crystal; symmetry; system; functional; remark; electron-wind parameter K = ρZ_wind for I ∥ jump vector, counted negative when the wind drives the atom along the electron flow [uOhm cm]
Ta; Im-3m; jump of one solute Ni atom into a neighboring Ta vacancy, 2.86 Å hop along (0.5, 0.5, 0.5) in fractional coordinates; LAK + a wind-force scattering model; "the same calculation in r2SCAN missed its lab check; its sign is often wrong in transition metals"; 48
Ru; P63/mmc; jump of one solute Ta atom into a neighboring Ru vacancy, 2.7 Å jump with fractional vector 1, 1, 0; PBEsol + a wind-force scattering model; "the same calculation in r2SCAN missed its lab check; its sign is often wrong in transition metals"; 98
Nb; Im-3m; jump of one solute Ga atom into a neighboring Nb vacancy, 2.86 Å hop along (0.5, 0.5, 0.5) in fractional coordinates; PBEsol + a wind-force scattering model; "the same calculation in r2SCAN missed its lab check; its sign is often wrong in transition metals"; 60
Au; Fm-3m; jump of one solute Mo atom into a neighboring Au vacancy, 2.92 Å hop along (0, 0.5, 0.5) in fractional coordinates; PBEsol + a wind-force scattering model; "the same calculation in r2SCAN missed its lab check; the functionals differ widely; not relaxed in its magnetic state; may depend on the cell's size"; -455